crystal & symmetry & system & functional & remark & result \\
\hline
Sr4PSe2 & P21/m & C substituting for P, 1 in 4 & r2SCAN meta-GGA & - & average DOS within approximately ±0.4 eV of the Fermi level 0.357 states/eV per atom \\
intermetallic MoPt₅Cu₄ & P4/mmm & Pd_Pt defect (site 2 of 3), 10% Pd substitution & v2-sregTM & - & average DOS within approximately ±0.4 eV of the Fermi level 0.859 states/eV per atom \\
tungsten titanium molybdenum selenide WTiMo₂Se₈ & Imm2 & V_Se⁰ defect (site 3 of 4), calculated in a cell of 24 atoms & optB88-vdW & - & average DOS within approximately ±0.4 eV of the Fermi level 0.415 states/eV per atom \\
La2Ir3CoSi4 & P-4m2 & Zr substituting for La, 1 in 6 & HSE06 hybrid DFT & - & average DOS within approximately ±0.4 eV of the Fermi level 0.260 states/eV per atom \\
A15 Nb₃Sn & - & - & HSE06 hybrid DFT & - & average DOS within approximately ±0.4 eV of the Fermi level 0.969 states/eV per atom \\
ordered W₀.₇₅Mo₀.₂₅O₂ & Cm & V_O⁰ defect (site 4 of 8), calculated in a cell of 36 atoms & DFT (PBEsol) & - & average DOS within approximately ±0.4 eV of the Fermi level 0.311 states/eV per atom \\
BaCa₂La₃Ge₃Sn₃ & C2 & - & r²SCAN+D3(BJ) & - & average DOS within approximately ±0.4 eV of the Fermi level 0.615 states/eV per atom; energy of mixing ΔE_mix (reference states: CaLaGeSn and BaLaGeSn, both in space group Amm2) 13.73 meV atom⁻¹ \\
hafnium selenide Hf₂Se₃ & R-3 & - & DFT-LDA & - & average DOS within approximately ±0.4 eV of the Fermi level 0.429 states/eV per atom \\
calcium plutonium oxide CaPuO₄ & R-3m & Ca_Pu⁰ defect, calculated in a cell of 24 atoms & r2SCAN meta-GGA & doubtful & average DOS within approximately ±0.4 eV of the Fermi level 0.177 states/eV per atom; degree of spin polarisation around EF 88.25 % \\
intermetallic CaZn₂Al₂ & I4/mmm & Ca_Al⁰ defect, calculated in a cell of 25 atoms & HSE06 hybrid DFT & - & average DOS within approximately ±0.4 eV of the Fermi level 0.302 states/eV per atom \\
intermetallic FeNi₇ & P-6m2 & - & DFT-LDA & - & average DOS within approximately ±0.4 eV of the Fermi level 1.503 states/eV per atom; degree of spin polarisation around EF -53.33 %; maximum local spin moment 2.186 μ_B \\
strontium lanthanum copper antimonide SrLaCu₂Sb₂ & P-3m1 & - & DFT (PBEsol) & - & average DOS within approximately ±0.4 eV of the Fermi level 0.389 states/eV per atom \\
intermetallic Hf₃TaRu₂ & P4/mmm & Ru_Ta⁰ defect, calculated in a cell of 24 atoms & r2SCAN meta-GGA & - & average DOS within approximately ±0.4 eV of the Fermi level 0.588 states/eV per atom \\
ordered PtSe₁.₈Te₀.₂ & P1 & Nb_Pt defect (site 5 of 5), 1 out of 10 & DFT (PBEsol) & - & average DOS within approximately ±0.4 eV of the Fermi level 0.306 states/eV per atom \\
intermetallic Sc₃Cu₂Ga₃ & Cmcm & Ge_Ga defect (10-fold site), 1 out of 18 & DFT (PBEsol) & - & average DOS within approximately ±0.4 eV of the Fermi level 0.657 states/eV per atom \\
intermetallic Y₂VIr₃ & R-3m & Y_Ir⁰ defect, calculated in a cell of 24 atoms & optB88-vdW & - & average DOS within approximately ±0.4 eV of the Fermi level 0.636 states/eV per atom \\
intermetallic Ir₇Ga & Fm-3m & Al_Ga defect, 1 out of 4 & r²SCAN+SOC & - & average DOS within approximately ±0.4 eV of the Fermi level 0.806 states/eV per atom \\
La₈AsSe₄S₃ & R-3m & V_La⁰ defect (next to 3 S and 3 Se), calculated in a cell of 32 atoms & HSE06 hybrid DFT & - & average DOS within approximately ±0.4 eV of the Fermi level 0.386 states/eV per atom \\
intermetallic Ta₄Al₃ & P6/mmm & W_Ta defect (8-fold site), 1 out of 16 & r2SCAN meta-GGA & - & average DOS within approximately ±0.4 eV of the Fermi level 0.707 states/eV per atom \\
intermetallic NbFePd₁₄ & P4/mmm & - & r2SCAN meta-GGA & - & average DOS within approximately ±0.4 eV of the Fermi level 0.919 states/eV per atom; degree of spin polarisation around EF -13.02 %; maximum local spin moment 3.609 μ_B \\
Sn₃Ge₃Si₂C₄ & P1 & - & DFT (PBEsol) & - & average DOS within approximately ±0.4 eV of the Fermi level 0.156 states/eV per atom; energy of mixing ΔE_mix (reference states: Ge₃SiC₂ and Sn₃SiC₂, both in space group Cm) 19.51 meV atom⁻¹ \\
intermetallic Sc₃Co₂Ga & P4/mmm & - & HSE12s & - & average DOS within approximately ±0.4 eV of the Fermi level 0.410 states/eV per atom; degree of spin polarisation around EF 11.72 %; maximum local spin moment 1.803 μ_B \\
intermetallic Sr₃Mg₄Au₄ & Immm & Pt_Au defect (9-fold site), 1 out of 12 & r2SCAN meta-GGA & - & average DOS within approximately ±0.4 eV of the Fermi level 0.451 states/eV per atom \\
aluminum niobium carbide Al₄Nb₃C₆ & R-3m & Al_Nb⁰ defect (site 1 of 2), calculated in a cell of 52 atoms & EV93 & - & average DOS within approximately ±0.4 eV of the Fermi level 0.235 states/eV per atom \\
intermetallic Ba₂Mg₄InGa₃ & P-4m2 & Zn_In defect, 1 out of 4 & r²SCAN+SOC & - & average DOS within approximately ±0.4 eV of the Fermi level 0.598 states/eV per atom \\
ordered ScSi₀.₂₅Ge₀.₇₅ & Cm & - & rMS-RPBEl & - & average DOS within approximately ±0.4 eV of the Fermi level 0.491 states/eV per atom \\
AgAu2Ge & Cmcm & - & DFT (PBEsol) & - & average DOS within approximately ±0.4 eV of the Fermi level 0.314 states/eV per atom; energy of mixing ΔE_mix (reference states: Ag₃Ge and Au₃Ge, both in space group P63/mmc) -30.68 meV atom⁻¹ \\
barium gold silicide Ba₂Au₃Si & Pmm2 & Zn_Au defect (next to 2 Si), 1 out of 12 & r2SCAN meta-GGA & - & average DOS within approximately ±0.4 eV of the Fermi level 0.512 states/eV per atom \\
CrFe8Ga3 & P-1 & middle pair & r2SCAN meta-GGA & doubtful & average DOS within approximately ±0.4 eV of the Fermi level 0.596 states/eV per atom; degree of spin polarisation around EF -30.21 %; net spin magnetisation per cell 32.25 μ_B; maximum local spin moment 2.767 μ_B \\
1T-NbS₂ & P-3m1 & Ta_Nb defect, 1 out of 9 & r²SCAN+D3(BJ) & - & average DOS within approximately ±0.4 eV of the Fermi level 0.489 states/eV per atom \\
intermetallic Ba₄Ca₅ & I4/mmm & V_Ca⁰ defect (next to 6 Ba and 6 Ca), calculated in a cell of 27 atoms & r²SCAN+D4 & - & average DOS within approximately ±0.4 eV of the Fermi level 1.419 states/eV per atom \\
lead palladium oxide PbPdO₂ & Imma & Ag_Pd defect, 1 out of 8 & HSE06 hybrid DFT & - & average DOS within approximately ±0.4 eV of the Fermi level 0.165 states/eV per atom \\